DFT results

compound & system & theory & remark & Ga 2p3/2 core ionization energy (relative to the vacuum level of the surface with no adsorbate, calibrated using one experimental peak) [eV] \\
\hline
amorphous InGaZnO$_{4}$ surface with OH at an areal density of 6.9 nm⁻² & surface Ga atom (bonded to 4 O; 1.6 Å below the adsorbate-free surface's top heavy atom) beside the adsorbed product of the step O-H* + O-GaMe2* → (O)2GaMe* + CH4 (earlier: GaMe3 binds at O-H and loses Me as CH4), surface coverage 0.86 nm⁻² & r²SCAN ΔSCF on r²SCAN+rVV10 geometries & its lab check passed, but had no case like this; one small patch, and a learned potential made the glass; the surface is metastable, as it has a lower form; its calibration, in a metal, may not carry over; the product may have lower forms & 1121.94 \\